First-principles data

Task: estimate the PBEsol at r2SCAN's lattice result for N replacing O neighboring a H interstitial defect in α-quartz O$_2$Si (charge 0, C1 symmetry, local vibrational mode: the 3rd highest of 3, an asymmetric Si-N-Si stretch, in a phonon gap) (remark: its lab check passed, but had no case like this).
Answer: ν$_{harm}$ 986 1/cm

Q: What does r2SCAN meta-GGA give for an O atom (bonded to 2 In and 1 Ga; to 3 In and 1 Ga without the defect; 2.87 Å from the defect) at an O vacancy holding one H (charge +1; as H on metal; the missing O was bonded to 1 In and 3 Zn; nearest metals Zn at 1.9 Å, Zn at 2.3 Å, In at 2.6 Å, Zn at 2.9 Å and Ga at 3.2 Å) in amorphous InGaZnO4 (cooled at 270 K/ps) (remark: not checked against measurements; a learned potential made the glass; includes a lasting rearrangement of the glass; without the cell's charged background, about 0.2 eV higher per unit of positive charge; with the core hole its sign may differ)?
A: The initial-state chemical shift of the O 1s binding energy from its mean in the defect-free film is -0.16 eV and the O 1s BE shift (initial state only, same atom, defective minus pristine) is -0.55 eV.